| Compound | System | Theory | Remark | Reaction energy ΔE of passivation by atom exchange with H₂ molecules, for a Fermi level in the middle of the GaN band gap (ΔE < 0 if exothermic) [eV] |
|---|---|---|---|---|
| Fe on Ga's site with added H near the interface of SiO2 on the polar faces of GaN | Ga-face GaN(0001)/SiO₂, interface no. 1, 3.2 Å on the GaN side | r2SCAN meta-GGA | one site in one model; its depth differs with its charge; not checked against measurements | 0.01 |